DFT results

* GaN, ruthenium interstitial, charge +1, spin 1/2, about Cs symmetry, nucleus: Ru with 6 N at 2.21 to 2.50 Å and 6 Ga at 2.28 to 2.69 Å, part of the defect and with the most spin: HSE (remark: not checked against measurements; this charge is never the stable one) quadrupole coupling eQVzz/h of ¹⁰¹Ru -102 MHz, field-gradient asymmetry η 0.23